Computed values

We ran r²SCAN+rVV10 on ZnIn2Bi in P4/mmm and found that its N(EF) is 0.36 per eV per atom.

We ran r²SCAN on monoclinic SnZn2Ni8 in C2/m and found that its N(EF) is 0.72 per eV per atom.

When tetragonal SnGa3Ni4Ba2 in P-4m2 is calculated with r²SCAN, the N(EF) is 0.61 per eV per atom.

We ran r²SCAN on Sc4NiGe8 in Pmm2 and found that its N(EF) is 0.28 per eV per atom.

When tetragonal SnCo5Sc2B2 in P4/mbm is calculated with r²SCAN, the N(EF) is 0.27 per eV per atom.

We ran r²SCAN on La4Pd12Ge in Im-3m and found that its N(EF) is 0.27 per eV per atom.

We ran r²SCAN on FrRu2O8 in R-3m and found that its N(EF) is 0.67 per eV per atom.

When monoclinic PtPd6Ba2P in C2/m is calculated with r²SCAN, the N(EF) is 0.41 per eV per atom.

We ran r²SCAN on Ti2MoNi in P4/mmm and found that its N(EF) is 0.65 per eV per atom.

When Mg4HfPt15 in P4/mmm is calculated with r²SCAN, the N(EF) is 0.81 per eV per atom.

When Ag2Au5Zn5 in C2/m is calculated with r²SCAN, the N(EF) is 0.26 per eV per atom.

When Pd in I4/mmm is calculated with r²SCAN, the N(EF) is 1.43 per eV per atom.